DFT results

tetragonal Sc7Mn6Ge8 (I4/mmm) by r²SCAN → shear modulus 63 GPa, Young's modulus 151 GPa
tetragonal Sr2Cu2CoO2S2 (I4/mmm) by HSEsol (remark: the magnetic order is undecided) → magnetic moment 0.00 μB/atom
orthorhombic V3WIr4 (Cmmm) by the RPA on formation and cohesion (on r²SCAN's orbitals) → formation energy by the RPA -0.466 eV per atom
Cd4ZnTe5 (I-4), (210) surface by r²SCAN+rVV10 → ionization potential 5.49 eV